First-principles data

the reaction CH3CH(CH3)OH* → CH3CH(CH3)O* + H* on Rh(111) precovered with 3.0 PF3 per nm², 1.01 nm² cell by harmonic transition-state theory on optB88-vdW//rev-vdW-DF2 (remark: the same calculation in rev-vdW-DF2 missed its lab check on clean surfaces' barriers; may be too fast, as any rise to the separated fragments isn't counted) -> log10 of the forward rate coefficient in s⁻¹ at 200 °C 5.1, log10 of the forward rate coefficient in s⁻¹ at 300 °C 6.4, log10 of the forward rate coefficient in s⁻¹ at 400 °C 7.4
elementary step CH3OH* ⟶ CH2OH* + H* on a Ru(0001) surface precovered with hexafluoroacetylacetonate at 1.3 nm⁻², 1.59 nm² cell, hfac: hexafluoroacetylacetonate by harmonic transition-state theory on optB88-vdW//rev-vdW-DF2 (remark: the same calculation in rev-vdW-DF2 missed its lab check on clean surfaces' barriers) -> log10 of the forward rate coefficient in s⁻¹ at 200 °C 4.2, log10 of the forward rate coefficient in s⁻¹ at 300 °C 5.6, log10 of the forward rate coefficient in s⁻¹ at 400 °C 6.5, log10 of the site-normalized backward rate constant in s⁻¹ at unit coverages, 300 °C 4.9
NH3* → NH2* + H* on Ir(111) precovered with 9.7 O/nm², surface cell area 1.03 nm² by harmonic transition-state theory on r2SCAN+rVV10//rev-vdW-DF2 (remark: the same calculation in rev-vdW-DF2 missed its lab check on clean surfaces' barriers; the layer rearranges into a higher form than its reference, and a lower one may exist; the barrier may be too high, as the path starts above the reactants' lowest state; the search may have missed a lower arrangement of the layer) -> log10 of the forward rate coefficient in s⁻¹ at 200 °C -6.0, log10 of the forward rate coefficient in s⁻¹ at 300 °C -2.7, log10 of the forward rate coefficient in s⁻¹ at 400 °C -0.4, log10 of the site-normalized backward rate constant in s⁻¹ at unit coverages, 300 °C 9.4
the reaction N2H4* → NH2NH* + H* on Mo(321) precovered with 9.0 CO per nm², 1.11 nm² cell by harmonic transition-state theory on rev-vdW-DF2 (remark: this method missed its lab check on clean surfaces' barriers; the layer rearranges into a lower form than its reference; the layer has a lower arrangement that the search missed; counts from the reactant's rearranged layer; the search may have missed a lower arrangement of the layer) -> log10 of the forward rate coefficient in s⁻¹ at 200 °C 2.1, log10 of the forward rate coefficient in s⁻¹ at 300 °C 4.1, log10 of the forward rate coefficient in s⁻¹ at 400 °C 5.4
reaction Co(Me-amd)2* → Co(CH3NC(CH2)NCH3)(Me-amd)* + H* on Si-terminated CoSi2(111) precovered with 5.4 CH3 per nm², 1.49 nm² cell, Me-amd: N,N'-dimethylacetamidinate by harmonic transition-state theory on optB88-vdW//rev-vdW-DF2 (remark: the same calculation in rev-vdW-DF2 missed its lab check on clean surfaces' barriers; the surface itself rearranges; an adsorbed state may be short-lived; may be too fast, as any rise to the separated fragments isn't counted) -> log10 of the forward rate coefficient in s⁻¹ at 200 °C -0.3, log10 of the forward rate coefficient in s⁻¹ at 300 °C 1.9, log10 of the forward rate coefficient in s⁻¹ at 400 °C 3.4